Relaxed structures from a DFT study of these cases:
- a Si dangling bond (backed by three N) with added Br near the interface of SiO2 on Si3N4
- a Si dangling bond (backed by three N) near the interface of SiO2 on Si3N4

They can include metastable forms and reference structures, such as a clean host or a free molecule. Learned potentials proposed many of the starting structures, and made any amorphous part.

A periodic cell (BrH10N81O75Si97, charge +1, net moment 1 μB), relaxed in r2SCAN:
264
Lattice="11.3 0 0 0 11.3 0 0.0291 0.0511 25.4063" pbc="T T T"
O 6.308 10.147 0.066
Si 6.881 8.626 0.199
N 1.804 6.46 0.314
Si 3.217 9.738 0.261
O 10.524 10.586 0.317
O 9.008 5.899 0.359
N 10.733 7.864 0.415
Si 9.653 2.25 0.673
O 5 5.931 0.766
N 4.191 8.365 0.762
N 1.686 9.26 0.845
O 11.102 2.946 0.941
Si 1.17 2.012 1.043
N 3.767 11.173 1.027
Si 6.133 4.81 1.056
Si 5.509 10.931 1.194
N 8.32 3.092 1.269
Si 3.492 3.831 1.297
Si 10.024 6.614 1.391
N 6.277 1.046 1.575
O 2.57 2.542 1.658
N 5.101 3.521 1.7
N 9.283 0.867 1.83
N 6.642 7.964 1.794
Si 1.543 6.122 1.934
Si 10.638 11.121 1.873
Si 7.788 1.588 2.05
N 11.22 5.506 1.99
N 0.695 0.883 2.219
N 2.739 4.964 2.321
Si 5.043 8.421 2.309
N 7.122 5.281 2.412
Si 1.322 9.174 2.535
Si 5.534 2.164 2.686
N 5.208 10.059 2.688
Si 8.05 3.889 2.774
N 11.01 9.766 2.85
Si 3.779 11.026 2.826
Si 7.41 6.926 2.917
N 9.165 7.104 2.892
H 10.295 9.049 2.937
N 1.503 7.532 3.058
N 7.087 2.542 3.39
Si 10.997 4.612 3.438
H 3.583 6.977 3.443
N 2.42 10.161 3.474
N 4.309 1.28 3.593
N 4.418 7.502 3.649
N 0.905 3.427 3.743
N 9.504 3.847 3.72
Si 0.723 1.702 3.819
Si 2.416 4.239 3.831
H 9.725 1.811 4.062
N 10.488 1.294 4.47
Si 9.672 6.717 4.529
N 11.177 5.995 4.636
N 6.837 7.346 4.563
N 2.431 5.657 4.731
Si 1.357 6.91 4.705
N 1.978 1.12 4.903
N 3.474 3.519 4.986
Si 1.889 10.686 5.021
Si 3.553 1.848 5.08
N 8.469 5.546 5.138
Si 5.252 7.191 5.103
H 7.418 2.45 5.191
Si 9.05 4 5.438
Br 5.982 10.473 5.538
N 0.343 10.387 5.652
Si 10.315 0.302 5.783
N 9.277 7.785 5.846
Si 7.8 6.841 5.916
N 8.066 2.7 5.952
Si 3.312 4.979 5.962
N 4.855 5.708 6.047
N 1.878 7.692 6.201
H 10.905 4.939 6.328
N 2.995 10.157 6.279
N 8.986 10.68 6.322
N 5.088 8.31 6.525
N 10.226 4.242 6.62
N 4.061 1.565 6.765
Si 3.352 8.545 6.799
Si 9.333 9.075 6.913
Si 3.418 0.105 7.342
N 10.855 0.827 7.311
N 2.3 5.165 7.39
Si 5.799 5.28 7.443
N 7.011 6.555 7.401
Si 0.414 10.601 7.353
Si 7.479 2.477 7.543
N 6.066 3.547 7.643
Si 1.843 6.793 7.738
Si 7.968 10.885 7.736
N 7.769 9.13 7.804
N 6.799 0.881 7.935
Si 6.399 8.13 7.906
N 10.822 9.276 7.96
Si 4.685 2.587 8.14
N 1.778 0.22 8.164
Si 10.269 3.791 8.227
N 0.611 3.159 8.297
N 3.195 7.699 8.314
Si 0.57 1.509 8.437
N 8.96 2.69 8.484
Si 1.972 4.078 8.667
N 4.132 10.866 8.806
N 3.266 3.09 8.944
N 4.917 5.544 8.868
N 0.613 6.948 8.96
Si 5.656 0.375 9.21
N 8.882 11.163 9.179
Si 0.236 8.586 9.335
Si 4.306 7.019 9.459
N 5.625 8.154 9.475
Si 9.42 1.447 9.586
N 10.221 4.865 9.567
H 5.297 4.996 9.633
N 5.105 1.86 9.736
Si 2.586 10.943 9.669
N 1.659 9.547 9.934
N 11.122 1.21 9.97
H 9.375 4.813 10.117
N 1.704 4.831 10.195
Si 0.241 5.733 10.223
N 6.459 10.649 10.274
Si 3.585 2.31 10.478
Si 8.047 11.183 10.669
N 2.403 1.01 10.776
N 10.861 8.663 10.906
Si 5.851 9.159 10.861
N 8.454 1.586 10.976
N 3.848 6.512 11.044
H 8.757 7.012 11.078
Si 0.617 0.869 11.438
Si 2.924 5.031 11.381
Si 1.109 9.196 11.53
N 3.676 3.493 11.748
Si 9.936 7.515 11.795
N 11.146 6.236 11.856
O 7.019 8.755 11.942
N 4.432 9.205 11.907
N 8.684 10.765 12.233
Si 3.743 7.658 12.333
N 0.903 10.671 12.318
N 2.005 8.005 12.422
Si 9.062 1.178 12.503
N 10.764 1.618 12.615
O 2.224 5.417 12.805
O 5.603 4.764 12.939
Si 1.127 6.599 12.964
Si 7.417 9.954 13.017
N 6.067 11.084 13.035
Si 4.533 3.564 13.296
N 9.603 8.168 13.338
Si 4.588 10.268 13.334
H 10.178 8.984 13.528
O 3.229 11.139 13.542
O 5.405 2.262 13.619
O 8.03 1.646 13.686
N 4.644 7.077 13.755
Si 1.672 10.751 13.843
Si 6.004 5.988 13.924
O 7.45 6.775 13.898
Si 6.496 1.156 13.98
Si 0.104 1.911 14.16
O 1.219 3.07 14.175
O 0.808 6.869 14.538
Si 8.404 7.958 14.544
O 3.603 3.77 14.648
O 0.87 0.567 14.652
O 1.493 9.416 14.697
N 7.557 9.459 14.661
N 4.832 9.563 14.909
O 10.259 2.243 15.222
O 6.185 5.179 15.327
Si 4.5 7.934 15.257
Si 2.245 3.291 15.433
O 6.378 0.538 15.487
Si 1.507 8.009 15.482
Si 6.273 10.198 15.655
O 3.033 7.624 15.838
O 9.108 7.778 15.98
O 2.423 1.864 16.24
O 5.623 7.416 16.332
O 1.499 4.351 16.457
Si 6.316 5.982 16.724
Si 10.232 2.005 16.821
O 10.479 5.779 16.825
O 0.794 8.226 16.901
O 8.739 1.54 17.147
Si 9.292 6.789 17.247
O 0.076 0.966 17.261
O 7.808 6.11 17.343
O 6.15 9.954 17.257
Si 1.682 0.892 17.373
Si 0.193 4.665 17.418
O 1.959 10.568 17.47
O 10.567 3.363 17.598
O 5.446 5.14 17.75
Si 1.209 9.253 18.105
O 4.67 2.785 18.343
Si 7.96 1.788 18.535
O 7.266 3.253 18.555
Si 5.822 10.768 18.631
O 6.819 0.705 18.71
O 2.25 1.571 18.732
Si 5.786 3.902 18.719
O 9.668 7.504 18.664
O 11.088 9.713 18.737
O 4.362 0.153 18.753
O 0.598 5.129 18.897
Si 3.821 1.641 19.119
O 2.093 8.396 19.187
Si 9.972 8.849 19.539
O 9.042 1.502 19.693
O 8.554 9.587 19.752
O 6.024 9.837 19.946
O 5.728 4.59 20.173
O 3.841 6.549 20.192
Si 0.744 4.976 20.499
Si 2.515 7.462 20.466
O 3.937 2.115 20.658
O 1.843 3.806 20.711
Si 7.374 9.843 20.85
O 1.325 6.44 20.941
O 10.594 8.739 21.046
Si 4.839 5.598 21.071
Si 8.965 0.993 21.227
O 10.659 4.545 21.284
Si 3.138 3.238 21.498
O 7.666 11.325 21.49
O 10.241 0.067 21.586
O 2.904 8.455 21.698
O 8.953 2.409 22.021
O 3.986 4.542 21.97
O 5.81 6.519 21.955
O 7.296 8.7 21.997
Si 10.839 9.963 22.113
O 1.121 10.262 22.332
Si 10.046 3.541 22.444
O 2.665 2.441 22.799
Si 6.832 7.386 22.846
Si 2.192 9.207 22.925
O 11.283 2.652 22.972
O 8.114 6.474 23.258
O 10.141 9.471 23.485
Si 1.403 2.912 23.655
O 9.353 4.311 23.699
O 1.443 4.596 23.728
O 1.282 8.142 23.759
O 3.678 6.534 23.966
O 3.221 9.836 24.022
Si 8.347 5.355 24.42
N 6.126 7.771 24.362
Si 2.542 5.489 24.539
H 9.569 1.796 24.715
O 1.498 1.857 24.89
O 6.93 4.764 25
Si 4.709 7.16 25.088
Si 9.975 9.271 25.07
O 3.363 4.231 25.157
Si 1.084 7.979 25.347
O 8.458 8.89 25.347

A periodic cell (BrH10N81O75Si97), relaxed in r2SCAN:
264
Lattice="11.3 0 0 0 11.3 0 0.0291 0.0511 25.4063" pbc="T T T"
O 6.285 10.163 0.092
Si 6.853 8.642 0.227
N 1.777 6.481 0.332
Si 3.193 9.744 0.283
O 10.488 10.602 0.316
O 8.993 5.905 0.361
N 10.702 7.876 0.42
Si 9.616 2.268 0.68
O 4.98 5.946 0.776
N 4.168 8.379 0.794
O 11.068 2.964 0.932
N 1.657 9.277 0.861
Si 1.135 2.03 1.043
N 3.743 11.183 1.032
Si 6.113 4.825 1.068
Si 5.481 10.947 1.219
N 8.289 3.116 1.278
Si 3.463 3.851 1.305
Si 9.998 6.626 1.405
N 6.247 1.067 1.581
O 2.538 2.561 1.642
N 5.075 3.54 1.699
N 9.246 0.883 1.823
N 6.616 7.988 1.821
Si 10.606 11.139 1.878
N 11.195 5.519 1.996
Si 1.516 6.145 1.956
Si 7.755 1.612 2.06
N 0.664 0.896 2.208
N 2.708 4.979 2.328
N 7.098 5.302 2.421
Si 5.016 8.441 2.354
Si 1.294 9.201 2.563
Si 5.498 2.185 2.693
N 5.176 10.088 2.718
Si 8.023 3.908 2.794
N 10.972 9.782 2.847
Si 3.732 11.057 2.832
Si 7.382 6.944 2.948
N 9.141 7.119 2.898
H 10.261 9.065 2.948
N 1.471 7.554 3.076
N 7.053 2.563 3.396
Si 10.973 4.615 3.444
H 3.578 6.984 3.493
N 2.383 10.196 3.489
N 4.251 1.317 3.569
N 0.876 3.43 3.737
N 9.484 3.843 3.726
N 4.405 7.525 3.695
Si 0.701 1.698 3.826
Si 2.379 4.257 3.842
H 9.706 1.826 4.089
N 10.463 1.27 4.455
Si 9.652 6.716 4.534
N 11.158 5.995 4.636
N 6.823 7.383 4.59
N 2.417 5.679 4.734
Si 1.335 6.923 4.73
N 1.953 1.137 4.904
N 3.429 3.534 4.983
Si 3.513 1.875 5.08
N 8.434 5.545 5.112
Si 1.899 10.706 5.083
H 7.401 2.441 5.221
Si 5.238 7.208 5.167
Si 9.027 4.008 5.451
Br 5.992 10.774 5.51
N 0.343 10.387 5.669
Si 10.301 0.288 5.786
Si 7.787 6.834 5.929
N 9.272 7.763 5.86
N 8.062 2.697 5.965
Si 3.308 4.988 5.961
N 4.875 5.65 6.016
N 1.849 7.69 6.229
N 3.062 10.123 6.252
N 8.966 10.649 6.309
H 10.853 4.985 6.364
N 10.178 4.284 6.648
N 5.052 8.225 6.611
N 4.14 1.556 6.689
Si 3.348 8.506 6.831
Si 9.32 9.054 6.925
Si 4.259 11.158 6.917
N 10.766 0.84 7.313
N 2.283 5.158 7.379
Si 5.796 5.257 7.435
N 7.017 6.53 7.41
Si 0.384 10.622 7.377
Si 7.483 2.478 7.564
N 6.069 3.529 7.662
Si 1.82 6.777 7.755
N 7.726 9.127 7.789
Si 8.002 10.871 7.765
Si 6.345 8.107 7.885
N 6.835 0.87 7.974
N 10.796 9.268 7.962
Si 4.675 2.548 8.103
N 1.657 0.195 8.15
Si 10.266 3.78 8.242
N 0.6 3.146 8.274
Si 0.553 1.481 8.414
N 3.149 7.676 8.357
N 8.947 2.696 8.51
Si 1.965 4.056 8.644
N 4.271 10.82 8.633
N 3.276 3.089 8.908
N 4.904 5.533 8.852
N 0.578 6.932 8.959
Si 5.692 0.361 9.238
N 8.906 11.145 9.206
Si 0.261 8.592 9.318
Si 2.628 10.944 9.427
Si 4.296 7 9.457
N 5.622 8.127 9.49
Si 9.422 1.45 9.601
N 10.225 4.835 9.596
H 5.276 4.972 9.611
N 5.097 1.836 9.716
N 1.722 9.533 9.883
N 11.111 1.259 9.979
H 9.369 4.81 10.13
N 1.708 4.816 10.182
Si 0.243 5.721 10.22
N 6.478 10.634 10.31
Si 3.579 2.282 10.434
N 2.445 0.962 10.672
Si 8.067 11.164 10.688
N 10.922 8.684 10.907
Si 5.874 9.127 10.861
N 8.451 1.568 10.995
H 8.806 7.061 11.042
N 3.867 6.478 11.051
Si 0.667 0.845 11.382
Si 2.928 5.006 11.369
Si 1.194 9.205 11.482
N 3.678 3.462 11.729
Si 9.982 7.543 11.779
N 11.165 6.243 11.853
N 4.468 9.174 11.924
O 7.046 8.731 11.95
N 8.715 10.743 12.248
Si 3.771 7.63 12.33
N 0.964 10.669 12.294
N 2.043 7.999 12.417
Si 9.093 1.158 12.506
N 10.796 1.584 12.607
O 2.23 5.398 12.797
O 5.623 4.737 12.937
Si 1.152 6.601 12.949
Si 7.441 9.934 13.017
N 6.094 11.063 13.046
Si 4.545 3.535 13.268
N 9.628 8.162 13.337
Si 4.613 10.248 13.327
H 10.195 8.981 13.535
O 3.27 11.139 13.544
O 5.429 2.244 13.612
O 8.06 1.623 13.698
N 4.666 7.048 13.764
Si 1.71 10.745 13.822
Si 6.023 5.96 13.922
O 7.473 6.748 13.905
Si 6.522 1.14 13.976
Si 0.13 1.885 14.142
O 1.231 3.059 14.174
O 0.837 6.869 14.529
Si 8.425 7.942 14.535
O 0.908 0.553 14.648
O 3.623 3.747 14.633
O 1.536 9.416 14.692
N 7.575 9.439 14.665
N 4.849 9.544 14.909
O 10.285 2.219 15.211
O 6.206 5.157 15.332
Si 4.523 7.915 15.255
Si 2.264 3.283 15.419
O 6.397 0.525 15.49
Si 1.536 8.008 15.47
Si 6.289 10.183 15.646
O 3.056 7.613 15.847
O 9.126 7.768 15.979
O 2.438 1.865 16.245
O 5.646 7.402 16.337
O 1.527 4.351 16.449
Si 6.339 5.969 16.721
Si 10.25 2.001 16.807
O 10.503 5.779 16.822
O 0.812 8.228 16.888
O 8.751 1.558 17.143
Si 9.311 6.782 17.243
O 0.086 0.958 17.265
O 7.832 6.093 17.344
O 6.157 9.948 17.256
Si 1.693 0.891 17.369
Si 0.219 4.662 17.404
O 1.971 10.568 17.478
O 10.593 3.36 17.58
O 5.467 5.139 17.758
Si 1.214 9.251 18.098
O 4.68 2.794 18.366
Si 7.973 1.79 18.532
O 7.276 3.253 18.58
Si 5.831 10.771 18.621
O 6.835 0.703 18.699
O 2.257 1.571 18.733
Si 5.799 3.909 18.736
O 9.68 7.497 18.665
O 11.089 9.706 18.73
O 4.375 0.163 18.756
O 0.614 5.123 18.889
Si 3.824 1.645 19.128
O 2.091 8.398 19.19
Si 9.978 8.844 19.541
O 9.057 1.495 19.687
O 8.556 9.575 19.76
O 6.027 9.842 19.941
O 5.734 4.607 20.186
O 3.833 6.555 20.2
Si 0.737 4.978 20.493
Si 2.505 7.467 20.473
O 3.925 2.115 20.671
O 1.835 3.81 20.716
O 1.313 6.443 20.938
Si 7.372 9.845 20.851
O 10.6 8.745 21.049
Si 4.834 5.609 21.082
Si 8.967 0.997 21.225
O 10.644 4.554 21.268
Si 3.128 3.244 21.508
O 7.666 11.331 21.482
O 10.239 0.071 21.593
O 2.884 8.455 21.71
O 8.944 2.418 22.009
O 3.981 4.547 21.971
O 5.791 6.536 21.971
O 7.276 8.715 22.008
Si 10.832 9.965 22.125
O 1.112 10.267 22.347
Si 10.028 3.558 22.438
O 2.65 2.459 22.811
Si 6.807 7.408 22.869
Si 2.176 9.205 22.944
O 11.269 2.678 22.964
O 8.092 6.498 23.272
O 10.119 9.476 23.488
Si 1.383 2.936 23.663
O 9.322 4.331 23.681
O 1.423 4.62 23.732
O 1.256 8.149 23.773
O 3.652 6.56 23.982
O 3.207 9.829 24.039
Si 8.325 5.37 24.427
N 6.097 7.794 24.38
Si 2.515 5.514 24.557
H 9.526 1.827 24.717
O 1.463 1.873 24.887
O 6.906 4.783 25.004
Si 4.681 7.181 25.112
Si 9.945 9.281 25.078
O 3.339 4.255 25.162
O 8.426 8.898 25.343
Si 1.056 7.998 25.367

A periodic cell (BrH10N81O75Si97, charge +2), relaxed in r2SCAN:
264
Lattice="11.3 0 0 0 11.3 0 0.0291 0.0511 25.4063" pbc="T T T"
O 6.292 10.147 0.098
Si 6.872 8.628 0.211
N 1.793 6.475 0.317
Si 3.197 9.718 0.266
O 10.511 10.597 0.308
O 8.983 5.902 0.369
N 10.714 7.874 0.417
Si 9.627 2.258 0.655
O 4.99 5.946 0.784
N 4.18 8.365 0.779
O 11.069 2.961 0.94
N 1.668 9.267 0.859
Si 1.14 2.031 1.036
Si 6.115 4.814 1.054
N 3.765 11.146 1.06
Si 5.503 10.934 1.221
N 8.291 3.094 1.26
Si 3.471 3.841 1.297
Si 10.009 6.622 1.384
N 6.255 1.045 1.603
O 2.545 2.554 1.654
N 5.082 3.528 1.704
N 9.261 0.873 1.826
N 6.627 7.984 1.823
Si 1.53 6.14 1.934
Si 10.62 11.128 1.861
Si 7.77 1.597 2.049
N 11.206 5.522 1.986
N 0.67 0.896 2.211
N 2.721 4.977 2.324
Si 5.013 8.394 2.323
N 7.1 5.286 2.42
Si 1.295 9.191 2.549
Si 5.51 2.18 2.697
N 5.151 10.057 2.728
Si 8.03 3.892 2.761
N 10.979 9.778 2.848
Si 3.721 11.058 2.849
Si 7.398 6.925 2.918
N 9.148 7.097 2.905
H 10.266 9.059 2.92
N 1.485 7.548 3.067
N 7.071 2.551 3.394
Si 10.98 4.623 3.425
H 3.588 6.932 3.461
N 2.379 10.19 3.492
N 4.27 1.298 3.589
N 0.879 3.44 3.739
N 9.48 3.867 3.707
N 4.413 7.476 3.669
Si 0.696 1.71 3.812
Si 2.386 4.259 3.83
H 9.677 1.69 3.971
N 10.462 1.299 4.464
Si 9.671 6.726 4.535
N 11.168 5.995 4.639
N 6.833 7.31 4.59
N 2.424 5.679 4.734
Si 1.341 6.922 4.709
N 1.944 1.145 4.901
N 3.436 3.535 4.981
Si 3.506 1.875 5.075
Si 5.236 7.147 5.129
Si 1.873 10.715 5.065
H 7.4 2.436 5.199
N 8.492 5.536 5.202
Si 9.049 3.956 5.418
Br 5.941 10.686 5.585
N 0.329 10.389 5.669
Si 10.298 0.299 5.778
N 9.264 7.787 5.848
N 8.059 2.68 5.952
Si 3.292 4.976 5.963
N 4.859 5.658 6.044
Si 7.801 6.84 5.95
N 1.842 7.692 6.217
H 10.924 4.899 6.303
N 3.032 10.135 6.251
N 8.96 10.665 6.312
N 10.226 4.225 6.609
N 5.047 8.226 6.554
N 4.137 1.56 6.691
Si 3.318 8.519 6.793
Si 9.335 9.069 6.922
Si 4.166 11.182 6.974
N 10.77 0.852 7.302
N 2.277 5.159 7.38
N 7.01 6.542 7.422
Si 0.386 10.633 7.374
Si 5.799 5.256 7.457
Si 7.481 2.481 7.55
N 6.066 3.53 7.65
Si 1.817 6.781 7.744
N 7.745 9.135 7.8
Si 8.018 10.88 7.779
N 6.831 0.857 7.942
Si 6.388 8.111 7.933
N 10.791 9.285 7.965
Si 4.668 2.561 8.111
N 1.656 0.206 8.159
Si 10.251 3.802 8.243
N 0.583 3.164 8.28
N 3.183 7.677 8.32
Si 0.542 1.487 8.42
N 8.937 2.716 8.504
Si 1.962 4.071 8.661
N 4.249 10.821 8.657
N 3.268 3.096 8.909
N 4.908 5.536 8.866
N 0.597 6.948 8.952
Si 5.683 0.36 9.241
N 8.901 11.189 9.218
Si 0.258 8.602 9.323
Si 4.308 7.005 9.477
N 5.627 8.139 9.496
Si 2.61 10.959 9.458
Si 9.41 1.493 9.63
N 10.212 4.883 9.566
H 5.257 4.966 9.63
N 5.095 1.842 9.704
N 1.731 9.525 9.876
N 11.105 1.284 9.981
H 9.35 4.883 10.094
N 1.699 4.823 10.186
Si 0.242 5.742 10.226
N 6.483 10.64 10.296
Si 3.58 2.295 10.451
N 2.434 0.982 10.674
Si 8.058 11.191 10.716
N 10.922 8.693 10.903
Si 5.875 9.144 10.886
N 8.44 1.598 11.012
H 8.802 7.077 11.037
N 3.856 6.491 11.05
Si 0.651 0.863 11.409
Si 2.923 5.012 11.383
Si 1.194 9.207 11.492
N 3.679 3.474 11.729
N 11.16 6.26 11.846
Si 9.97 7.559 11.789
O 7.061 8.75 11.946
N 4.465 9.185 11.921
Si 3.773 7.64 12.345
N 0.969 10.678 12.284
N 8.715 10.766 12.255
N 2.04 7.999 12.407
Si 9.089 1.182 12.532
N 10.795 1.605 12.61
O 2.218 5.403 12.799
O 5.613 4.751 12.931
Si 1.145 6.608 12.959
Si 7.449 9.943 13.038
N 6.099 11.071 13.04
Si 4.548 3.546 13.287
N 9.618 8.178 13.338
Si 4.617 10.26 13.341
O 3.269 11.15 13.53
O 5.426 2.247 13.6
H 10.213 8.969 13.567
O 8.053 1.638 13.711
N 4.662 7.057 13.761
Si 1.714 10.754 13.828
Si 6.024 5.967 13.925
O 7.468 6.762 13.891
Si 6.515 1.147 13.989
Si 0.132 1.901 14.157
O 1.24 3.065 14.172
O 0.826 6.883 14.528
Si 8.42 7.942 14.547
O 0.897 0.554 14.639
O 3.622 3.756 14.636
O 1.544 9.413 14.674
N 7.573 9.445 14.676
N 4.849 9.55 14.91
O 10.279 2.228 15.213
O 6.209 5.16 15.326
Si 4.52 7.919 15.262
Si 2.264 3.285 15.433
O 6.386 0.526 15.493
Si 1.532 8.015 15.479
Si 6.285 10.186 15.666
O 3.052 7.612 15.842
O 9.132 7.764 15.976
O 2.437 1.859 16.239
O 5.652 7.404 16.326
O 1.525 4.352 16.454
Si 6.34 5.968 16.724
Si 10.245 2.002 16.814
O 10.509 5.781 16.825
O 0.805 8.242 16.887
O 8.748 1.551 17.142
Si 9.314 6.78 17.248
O 0.086 0.959 17.255
O 7.833 6.096 17.34
O 6.148 9.945 17.266
Si 1.692 0.894 17.375
Si 0.217 4.661 17.415
O 1.972 10.571 17.474
O 10.589 3.36 17.585
O 5.462 5.14 17.752
Si 1.213 9.26 18.102
O 4.674 2.792 18.355
Si 7.967 1.789 18.53
O 7.271 3.253 18.567
Si 5.824 10.771 18.634
O 6.831 0.699 18.702
O 2.254 1.578 18.734
Si 5.794 3.905 18.728
O 9.681 7.502 18.665
O 11.089 9.716 18.732
O 4.368 0.16 18.761
O 0.614 5.122 18.898
Si 3.823 1.646 19.126
O 2.089 8.398 19.188
Si 9.978 8.85 19.537
O 9.05 1.503 19.69
O 8.557 9.579 19.762
O 6.023 9.84 19.951
O 5.73 4.598 20.181
O 3.839 6.557 20.199
Si 0.742 4.979 20.5
Si 2.509 7.466 20.466
O 3.932 2.117 20.668
O 1.832 3.806 20.733
O 1.322 6.443 20.947
Si 7.373 9.848 20.851
O 10.605 8.75 21.046
Si 4.835 5.603 21.074
Si 8.96 1.001 21.224
O 10.65 4.557 21.286
Si 3.136 3.242 21.504
O 7.665 11.33 21.491
O 10.237 0.081 21.597
O 2.893 8.461 21.703
O 8.94 2.419 22.019
O 3.981 4.549 21.976
O 5.797 6.524 21.972
O 7.287 8.714 22.011
Si 10.833 9.974 22.111
Si 10.032 3.55 22.437
O 1.112 10.278 22.354
O 2.664 2.451 22.813
Si 6.822 7.398 22.846
Si 2.181 9.214 22.925
O 11.266 2.662 22.975
O 8.105 6.49 23.271
O 10.122 9.472 23.48
Si 1.389 2.919 23.647
O 9.338 4.315 23.704
O 1.427 4.603 23.74
O 1.27 8.152 23.765
O 3.667 6.547 23.973
O 3.213 9.833 24.036
Si 8.333 5.36 24.417
N 6.119 7.779 24.376
Si 2.528 5.499 24.537
H 9.544 1.795 24.702
O 1.476 1.867 24.891
O 6.913 4.773 25.004
Si 4.7 7.162 25.089
Si 9.959 9.28 25.061
O 3.359 4.25 25.161
Si 1.065 7.988 25.348
O 8.446 8.905 25.374
